Calculated properties

According to a mean-field microkinetic model on r²SCAN+rVV10//rev-vdW-DF2 (worse than guessing on published processes), thermal ALD of Rh on Rh(211) from Rh(acac)(cod), then Si2H6 (doses: 10 Pa for 2 s then 100 Pa for 10 s, with 5 s purges, acac: acetylacetonate, cod: 1,5-cyclooctadiene) (remark: this model missed its lab check; every site acts as a step edge in the model; the precursor already loosens a ligand as it lands; the model has no sink for the precursor's carbon, so any that stays limits growth; saturation is unsure, as dense layers rebuild the surface; the slab's lower magnetic state isn't used; no growth of Rh, with solid SiC favoured; that may be false, as this functional puts deposition too far uphill) has a net Rh GPC at 200 °C of 0.00 atoms/nm².
According to a mean-field microkinetic model on optB88-vdW//rev-vdW-DF2 (worse than guessing on published processes), thermal ALD of RhAl on Al/Rh-terminated RhAl(110) from [RhCl(CO)2]2, then Al(CH3)3 (doses: 10 Pa for 2 s then 100 Pa for 10 s, with 5 s purges) (remark: this model missed its lab check; growth from the precursor alone may be false; the model has no sink for the precursor's carbon, so any that stays limits growth; saturation is unsure, as dense layers rebuild the surface; no growth of RhAl, with solid C favoured; that may be false, as this functional puts deposition too far uphill) has a net Rh GPC at 100 °C of 0.00 atoms/nm².
According to a mean-field microkinetic model on r²SCAN+rVV10//rev-vdW-DF2 (worse than guessing on published processes), thermal ALD of RhSi on Si-terminated MnP-type RhSi(011) (axes b < a < c) from Rh(acac)(CO)2, then SiH4 (doses: 10 Pa for 2 s then 100 Pa for 10 s, with 5 s purges, acac: acetylacetonate) (remark: this model missed its lab check; growth from the precursor alone may be false; the precursor already loosens a ligand as it lands; the model has no sink for the precursor's carbon, so any that stays limits growth; saturation is unsure, as dense layers rebuild the surface; no growth of RhSi, with solid SiO2 favoured; that may be false, as this functional puts deposition too far uphill) has a net Rh GPC at 200 °C of 0.00 atoms/nm², a net Si GPC at 200 °C of 0.00 atoms/nm², a net Rh GPC at 300 °C of 0.00 atoms/nm² and a net Si GPC at 300 °C of 0.00 atoms/nm².